formula  space group  case  functional  remark  result
wurtzite zinc oxide  No. 186  interstitial Al atom, with the pure elements as reservoirs  rev-vdW-DF2 with HSE06 band edges  a lower state may be missing; an unsure finite-size correction; not checked against measurements  formation energy with Fermi level in mid gap -2.29 eV; most stable charge with Fermi level in mid gap 3 e
romarchite (tin monoxide)  -  substitutional Co on the Sn site, with the pure elements as reservoirs  r2SCAN+rVV10 with HSE06 band edges  an unsure finite-size correction; not checked against measurements  formation energy with Fermi level in mid gap 1.30 eV; most stable charge with Fermi level in mid gap 0.00 e
zinc-blende BP  F-43m  Ge on P's site, with the pure elements as reservoirs  r2SCAN with HSE06 band edges  not checked against measurements  formation energy with Fermi level in mid gap 1.96 eV; most stable charge with Fermi level in mid gap -1 e
WO3  P21/c  interstitial H, with the pure elements as reservoirs  r2SCAN with HSE06 band edges  a lower state may be missing; not checked against measurements  formation energy with Fermi level in mid gap -1.66 eV; most stable charge with Fermi level in mid gap 1 e
3C-SiC  F-43m  Na on Si's site, with the pure elements as reservoirs  HSE06  not checked against measurements  formation energy with Fermi level in mid gap 7.61 eV; most stable charge with Fermi level in mid gap 0.00 e; formation energy with Fermi level at valence band top (charge 0) 7.61 eV; formation energy with Fermi level at valence band top (charge -1) 9.25 eV; formation energy with Fermi level at valence band top (charge -2) 11.18 eV
ordered Hf0.5Zr0.5O2  No. 2  interstitial Cu atom, an ordered alloy, with the pure elements as reservoirs  rev-vdW-DF2 with HSE06 band edges  a lower state may be missing; not checked against measurements  formation energy with Fermi level in mid gap 2.25 eV; most stable charge with Fermi level in mid gap 1 e
cubic indium oxide  -  substitutional W on the In site, on the 24d site with 6 O neighbours at a mean 2.19 Å, with the pure elements as reservoirs  r2SCAN with HSE06 band edges  a lower state may be missing; not checked against measurements  formation energy with Fermi level in mid gap -3.98 eV; most stable charge with Fermi level in mid gap 3 e
2H-MoS2  P63/mmc  Cr on Mo's site, with the pure elements as reservoirs  rev-vdW-DF2 with HSE06 band edges  not checked against measurements  formation energy with Fermi level in mid gap 0.71 eV; most stable charge with Fermi level in mid gap 0.00 e
beta-Ga2O3  C2/m  Si on Ga's site, on the 4i site with 4 O neighbours at a mean 1.85 Å, with the pure elements as reservoirs  HSE06  not checked against measurements  formation energy with Fermi level in mid gap -3.32 eV; most stable charge with Fermi level in mid gap 1 e; formation energy with Fermi level at valence band top (charge +1) -5.44 eV
ZnInGaO4  R3m  Ge on Ga's site, with the pure elements as reservoirs  r2SCAN with HSE06 band edges  not checked against measurements  formation energy with Fermi level in mid gap 0.10 eV; most stable charge with Fermi level in mid gap 1 e
anatase TiO2  I41/amd  interstitial Mo, with the pure elements as reservoirs  r2SCAN with HSE06 band edges  a lower state may be missing; an unsure finite-size correction; not checked against measurements  formation energy with Fermi level in mid gap -3.94 eV; most stable charge with Fermi level in mid gap 6 e
zinc-blende gallium antimonide  -  substitutional Y on the Ga site, with the pure elements as reservoirs  rev-vdW-DF2 with HSE06 band edges  an unsure finite-size correction; not checked against measurements  formation energy with Fermi level in mid gap -0.20 eV; most stable charge with Fermi level in mid gap 0.00 e
YAl3N4  No. 8  substitutional Mg on the Al site, an ordered alloy, on the 2a site with 4 N neighbours at a mean 1.95 Å, with the pure elements as reservoirs  r2SCAN with HSE06 band edges  not checked against measurements  formation energy with Fermi level in mid gap 1.51 eV; most stable charge with Fermi level in mid gap -1 e
beta-silicon nitride  -  interstitial P atom, with the pure elements as reservoirs  r2SCAN with HSE06 band edges  a lower state may be missing; not checked against measurements  formation energy with Fermi level in mid gap 5.98 eV; most stable charge with Fermi level in mid gap 0.00 e
B-tantalum pentoxide  -  substitutional Rh on the Ta site, with the pure elements as reservoirs  rev-vdW-DF2 with HSE06 band edges  not checked against measurements  formation energy with Fermi level in mid gap 8.51 eV; most stable charge with Fermi level in mid gap -2 e
alpha-antimony telluride  -  substitutional O on the Te site, on the 6c site with 3 Sb neighbours at a mean 3.00 Å, with the pure elements as reservoirs  r2SCAN+rVV10 with HSE06 band edges  an unsure finite-size correction; a lower state may be missing; not checked against measurements  formation energy with Fermi level in mid gap -0.80 eV; most stable charge with Fermi level in mid gap 0.00 e
2H-tungsten diselenide  -  interstitial Mn atom, with the pure elements as reservoirs  r2SCAN+rVV10 with HSE06 band edges  a lower state may be missing; not checked against measurements  formation energy with Fermi level in mid gap 1.75 eV; most stable charge with Fermi level in mid gap 2 e
zinc-blende cadmium sulfide  No. 216  substitutional Mo on the Cd site, with the pure elements as reservoirs  r2SCAN with HSE06 band edges  not checked against measurements  formation energy with Fermi level in mid gap 1.47 eV; most stable charge with Fermi level in mid gap 2 e
Pb2ZrTiO6  R3m  Ga on Zr's site, with the pure elements as reservoirs  r2SCAN with HSE06 band edges  not checked against measurements  formation energy with Fermi level in mid gap 5.23 eV; most stable charge with Fermi level in mid gap -1 e
zinc-blende aluminum antimonide  -  interstitial Ni atom, with the pure elements as reservoirs  HSE06  a lower state may be missing; a hybrid suits this metal reservoir poorly; not checked against measurements  formation energy with Fermi level in mid gap 0.90 eV; most stable charge with Fermi level in mid gap 0.00 e; formation energy with Fermi level at valence band top (charge +1) 0.40 eV; formation energy with Fermi level at valence band top (charge 0) 0.90 eV; formation energy with Fermi level at valence band top (charge -2) 4.14 eV
2H-molybdenum ditelluride  No. 194  substitutional As on the Mo site, with the pure elements as reservoirs  HSE06  a hybrid suits this metal reservoir poorly; not checked against measurements  formation energy with Fermi level in mid gap 3.23 eV; most stable charge with Fermi level in mid gap 0.00 e; formation energy with Fermi level at valence band top (charge +1) 3.06 eV; formation energy with Fermi level at valence band top (charge 0) 3.23 eV; formation energy with Fermi level at valence band top (charge -1) 3.88 eV; formation energy with Fermi level at valence band top (charge -2) 4.90 eV
Si2ON2 (disilicon dinitride oxide)  No. 36  substitutional Cu on the Si site, with the pure elements as reservoirs  rev-vdW-DF2 with HSE06 band edges  not checked against measurements  formation energy with Fermi level in mid gap 6.47 eV; most stable charge with Fermi level in mid gap -2 e
ordered In0.125Al0.875N  No. 8  substitutional O on the N site, an ordered alloy, on the 4b site with 3 Al + 1 In neighbours at a mean 1.92 Å, with the pure elements as reservoirs  HSE06  a lower state may be missing; not checked against measurements  formation energy with Fermi level in mid gap -2.63 eV; most stable charge with Fermi level in mid gap 1 e; formation energy with Fermi level at valence band top (charge +1) -4.91 eV; formation energy with Fermi level at valence band top (charge 0) -0.69 eV; formation energy with Fermi level at valence band top (charge -1) 3.59 eV
alpha-quartz silica  No. 154  interstitial Cu atom, with the pure elements as reservoirs  HSE06  a lower state may be missing; not checked against measurements  formation energy with Fermi level in mid gap 2.02 eV; most stable charge with Fermi level in mid gap 1 e; formation energy with Fermi level at valence band top (charge +2) -3.35 eV; formation energy with Fermi level at valence band top (charge +1) -1.89 eV; formation energy with Fermi level at valence band top (charge -1) 10.43 eV